Computed values

1. Cu$_4$Ni (I4/mmm, No. 139): PET-OMat-S (machine-learned potential) bulk modulus 155 GPa
2. Pt$_2$Mg$_3$ (P-3m1, No. 164): r²SCAN bulk modulus 95 GPa
3. Sc2CoGa (P4/mmm): r²SCAN bulk modulus 91 GPa
4. BaTiP$_2$ (Cmcm, No. 63): MACE-MPA-0+D3(BJ) (machine-learned potential) bulk modulus 57 GPa
5. YAg$_2$Pb$_2$ (I4/mmm, No. 139): PBEsol bulk modulus 66 GPa
6. Sr$_2$CaIrS$_6$ (P2$_1$/c, No. 14): PBEsol bulk modulus 56 GPa
7. Sr$_{12}$Ag$_2$InGa (Cmmm, No. 65): MACE-MPA-0 (machine-learned potential) bulk modulus 18 GPa
8. CdSn$_4$Se$_5$ (I4/mmm, No. 139): PBEsol bulk modulus 55 GPa
9. Y$_3$CuO (P4/mbm, No. 127): PBEsol bulk modulus 88 GPa
10. LiZnGe (P6$_3$/mmc, No. 194): PET-OMAD-S (machine-learned potential) bulk modulus 58 GPa
11. Ta2Pd (I4/mcm): EAM (force field) bulk modulus 224 GPa
12. SrBa$_2$YTe$_4$ (P2/m, No. 10), in the SrCa$_2$YTe$_4$ lattice: MACE-MPA-0 (machine-learned potential) bulk modulus 68 GPa
13. Pd2S3 (R-3m): optB88-vdW bulk modulus 77 GPa
14. C$_{20}$H$_{10}$I$_8$O$_4$ (P-1, No. 2): SevenNet-l3i5+D3(BJ) (machine-learned potential) bulk modulus 13 GPa
15. Sc$_8$Ge$_4$TeSe$_3$ (R-3m, No. 166), in the Sc$_8$Si$_4$TeSe$_3$ lattice: PET-OMat-S (machine-learned potential) bulk modulus 76 GPa
16. Co$_{12}$PdRu$_3$ (P-6m2, No. 187): MACE-MPA-0 (machine-learned potential) bulk modulus 199 GPa